Calculated properties

When the Fe$_{Co}$ defect in CoSi in P2$_1$3, No. 198 is calculated with DFT-r2SCAN (remark: not checked against measurements; it's magnetic in only some functionals), the defect formation energy relative to the lowest-energy Fe site at the Co-rich limit where a native defect becomes spontaneous is 0.83 eV, the defect formation energy relative to the lowest-energy Fe site at the Si-rich limit where a native defect becomes spontaneous is 0.00 eV and the formation energy relative to the most stable Fe site, at the midpoint of the chemical potential range is 0.00 eV.
When the Fe$_{Ti}$ defect in TiSi$_2$ in Fddd, No. 70 (a < b < c) is calculated with DFT-r2SCAN (remark: not checked against measurements; it's magnetic in only some functionals), the defect formation energy relative to the lowest-energy Fe site at the Ti-rich limit where a native defect becomes spontaneous is 1.31 eV, the defect formation energy relative to the lowest-energy Fe site at the Si-rich limit where a native defect becomes spontaneous is 0.00 eV and the formation energy relative to the most stable Fe site, at the midpoint of the chemical potential range is 0.00 eV.
When the Fe$_{Cu}$ defect in CuAl$_2$ in I4/mcm, No. 140 is calculated with DFT-r2SCAN (remark: not checked against measurements; it's magnetic in only some functionals), the defect formation energy relative to the lowest-energy Fe site at the Cu-rich limit where a native defect becomes spontaneous is 0.01 eV, the defect formation energy relative to the lowest-energy Fe site at the Al-rich limit where a native defect becomes spontaneous is 0.00 eV and the formation energy relative to the most stable Fe site, at the midpoint of the chemical potential range is 0.00 eV.
When the Fe$_{Ni}$ defect in NiAl in Pm$\bar{3}$m, No. 221 is calculated with RPBE (remark: not checked against measurements; it's magnetic in only some functionals), the defect formation energy relative to the lowest-energy Fe site at the Ni-rich limit where a native defect becomes spontaneous is 0.37 eV, the defect formation energy relative to the lowest-energy Fe site at the Al-rich limit where a native defect becomes spontaneous is 0.00 eV and the formation energy relative to the most stable Fe site, at the midpoint of the chemical potential range is 0.00 eV.
We ran DFT-r2SCAN on Fe on Ru's site in RuAl in Pm-3m (remark: not checked against measurements) and found that its defect formation energy relative to the lowest-energy Fe site at the Ru-rich limit where a native defect becomes spontaneous is 1.09 eV, its defect formation energy relative to the lowest-energy Fe site at the Al-rich limit where a native defect becomes spontaneous is 0.00 eV and its formation energy relative to the most stable Fe site, at the midpoint of the chemical potential range is 0.14 eV.
We ran RPBE on the Fe$_{Co}$ defect in CoSi$_2$ in Fm$\bar{3}$m, No. 225 (remark: not checked against measurements) and found that its defect formation energy relative to the lowest-energy Fe site at the Co-rich limit where a native defect becomes spontaneous is 0.59 eV, its defect formation energy relative to the lowest-energy Fe site at the Si-rich limit where a native defect becomes spontaneous is 0.00 eV and its formation energy relative to the most stable Fe site, at the midpoint of the chemical potential range is 0.14 eV.